| formula | symmetry | theory | remark | heat of formation [eV/atom] |
|---|---|---|---|---|
| Hf2Mo | No. 164 | rev-vdW-DF2 | doubtful: it includes the strain energy of another functional's geometry | 0.01 |